Computed values

compound; system; method; remark; result
amorphous Al₂O₃ with a surface OH density of 7.2 nm⁻²; "C atom (in a molecule with no bond to the surface; bonded to 3 H and Si; C-Si 1.84 Å) of intact adsorbed SiMe3Cl, areal coverage of 0.90 per square nanometer"; r2SCAN ΔSCF on r2SCAN+rVV10 geometries; "its lab check passed, but had no case like this; one small patch, and a learned potential made the glass; the surface is metastable, as it has a lower form; at best metastable, as a reacted form is lower"; EB(C 1s) (adsorbate-free surface E_vac = 0, calibrated to one experimental line) 288.55 eV
hydroxylated monoclinic HfO₂(1̄11) surface (2.3 terminal OH/nm², 2.3 bridging OH/nm²); "C atom (in C8H13HfO; bonded to H, 2 C and Hf; one of 4 alike) of the adsorbed product of the step O-H* + Hf(MeCp)2Me(OMe) → O-Hf(MeCp)Me(OMe)* + MeCpH, areal coverage of 0.76 per square nanometer"; r2SCAN ΔSCF on r2SCAN+rVV10 geometries; "its lab check passed, but had no case like this; the product may have lower forms"; EB(C 1s) (adsorbate-free surface E_vac = 0, calibrated to one experimental line) 289.56 eV
clean Ir(111); C atom (bonded to 3 H and Al, and to Ir of the surface) of intact adsorbed AlMe2Cl, areal coverage of 0.98 per square nanometer; PBEsol ΔSCF on r2SCAN+rVV10 geometries; "its lab check passed, but had no case like this; partly dissociated, with a bond stretched by over 18%"; binding energy Eb of the carbon 1s level with respect to the Fermi energy after calibration to one experimental line 283.65 eV
clean surface of InGaZnO₄ in the amorphous phase; C atom (bonded to 2 H, O and C) of intact adsorbed EtOH, areal coverage of 0.86 per square nanometer; PBEsol ΔSCF on r2SCAN+rVV10 geometries; "its lab check passed, but had no case like this; one small patch, and a learned potential made the glass"; EB(C 1s) (adsorbate-free surface E_vac = 0, calibrated to one experimental line) 292.58 eV